Within HSE06, Th3SbAs3 [P-4] is found to have a calculated band gap of 0.27 eV. PrZn3WN5 [P1] was studied in r2SCAN, where its formation energy equals -0.59 eV per atom. LaYIrO5 [C2/m] was studied in r2SCAN, where its density equals 7.43 g/cm³, its energy above competing phases equals 78 meV/atom and its cohesive energy equals 6.34 eV/atom. trigonal Mo2Se5 [#143] was studied in r2SCAN+rVV10, where its net magnetic moment equals 0.00 μB per atom. rhombohedral In3Pt2Hf [#160] was studied in r2SCAN, where its net magnetic moment equals 0.00 μB per atom. monoclinic vanadium diarsenide [#12] was studied in r2SCAN+rVV10, where its net magnetic moment equals 0.00 μB per atom. Within r2SCAN, triclinic Sn2Al3F17 [#2] is found to have a mean voltage with Li down to 1.5 V of 3.15 V, a capacity for Li down to 1.5 V of 334 mAh/g and a change of volume with Li down to 1.5 V of 11 %. triclinic Tc3Sn3Sr2Ba4O18 [#2] was studied in HSE06, where its formation energy equals -2.24 eV per atom. Within r2SCAN, tetragonal AlGaPt4K2 [#82] is found to have a volume of 21.6 Å³ per atom. Within r2SCAN+rVV10, orthorhombic SiTeS [#24] is found to have a density of 3.74 g/cm³, an energy above competing phases of 46 meV/atom and a cohesive energy of 3.84 eV/atom. Within r2SCAN+U, rhombohedral ReTi11La16O48 [#148] is found to have a volume of 12.4 Å³ per atom. Within DD-RSH-CAM with spin-orbit coupling, tetragonal bismuth oxide fluoride [#91] is found to have a calculated excess of the least direct gap over the band gap by DD-RSH-CAM of 0.00 eV. Within r2SCAN+U, monoclinic ScCoCu2O5 [#7] is found to have a formation energy of -1.75 eV per atom. Within r2SCAN+rVV10, monoclinic Sb2SiS5 [#9] is found to have a net magnetic moment of 0.00 μB per atom. Within r2SCAN+rVV10, monoclinic WNbS5 [#6] is found to have a largest atomic moment of 0.08 μB, a magnetisation of 0.00 T and a size of the spin polarisation at Fermi level of 1 %. monoclinic AlMgGeN3 [#4] was studied in r2SCAN, where its density equals 4.09 g/cm³, its energy above competing phases equals 31 meV/atom and its cohesive energy equals 4.93 eV/atom. Within r2SCAN, tetragonal SnSrO2 [#129] is found to have a density of 6.00 g/cm³, an energy above competing phases of 51 meV/atom, a cohesive energy of 4.95 eV/atom and a states at Fermi level of 0.07 per eV per atom. Within r2SCAN+rVV10, trigonal NiBTe3 [#147] (no spin) is found to have a density of 6.72 g/cm³, a cohesive energy of 3.84 eV/atom and a states at Fermi level of 0.278 per eV per atom. Within r2SCAN+rVV10, triclinic HgGeMoBr6 [#2] is found to have a largest atomic moment of 1.89 μB, a magnetisation of 0.00 T and a lead of parallel spins over the best other order of -124 meV per magnetic atom. rhombohedral Ti2In3N5 [#160] was studied in r2SCAN, where its formation energy equals -0.77 eV per atom. monoclinic Fe8MgCa4O17 [#5] was studied in r2SCAN+U (remark: the magnetic order is undecided), where its net magnetic moment equals 0.33 μB per atom. Within r2SCAN, orthorhombic perovskite sodium nickel trifluoride is found to have a largest altermagnetic splitting of 0.05 eV, a mean altermagnetic splitting of 0.004 eV and a lead of the best altermagnetic order over the best other of 9.7 meV per magnetic atom. orthorhombic iron trifluoride [#63] (start: HSE06) was studied in spin-polarised G₀W₀@HSE06 (with PBEsol+U's spin-orbit coupling added), where its band gap by G0W0 from HSE06 with spin-orbit coupling equals 4.57 eV, its splitting of the conduction edge between the spins by G0W0 from HSE06 with spin-orbit coupling equals 0.00 eV and its margin from the conduction edge up to the lowest empty d level by G0W0 from HSE06 with spin-orbit coupling equals 0.00 eV. Within r2SCAN, orthorhombic Al2ZnSrS5 [#21] is found to have a net magnetic moment of 0.00 μB per atom. Within r2SCAN, the (001) orthorhombic MnTiH surface [#51] is found to have a surface energy of 1.42 J/m². Within r2SCAN, Al2Si [Pmma] is found to have a density of 2.61 g/cm³, an energy above competing phases of 28 meV/atom, a cohesive energy of 3.92 eV/atom and a states at Fermi level of 0.24 per eV per atom. As2O3 [Cc] was studied in HSE06+D3, where its calculated least direct gap equals 5.32 eV, its density equals 4.10 g/cm³ and its energy above competing phases equals 13 meV/atom. In experiments on As2O3 (arsenolite, Fd-3m), the density is 3.865 g/cm³ (X-ray density). In experiments on As2O3 (monoclinic, P21/c), the band gap is 4.0 eV. the (111) monoclinic AgCsI2 surface [#15] was studied in r2SCAN, where its surface energy equals 0.10 J/m². tetragonal Pd5MnAs [#123] was studied in r2SCAN, where its bulk modulus equals 160 GPa. Within r2SCAN+rVV10, rhombohedral Sn2YS3Cl [#160] is found to have a net magnetic moment of 0.00 μB per atom. monoclinic GeTaS4 [#11] was studied in r2SCAN+rVV10, where its net magnetic moment equals 0.00 μB per atom. Within r2SCAN, orthorhombic lithium metaantimonate [#52] is found to have a density of 5.42 g/cm³, an energy above competing phases of -51 meV/atom and a cohesive energy of 4.38 eV/atom.